LAK on r2SCAN geometries gives Ge-substituted InSb (F-43m, 3.12% Ge occupancy on the In site, 4.5×10²⁰ cm⁻³) (regular array of uncharged dopant atoms, r2SCAN+rVV10-optimized cell of the undoped host, spin-orbit effects omitted) (remark: not checked against measurements) a calculated energy gap of the pure host crystal of 0.349 eV.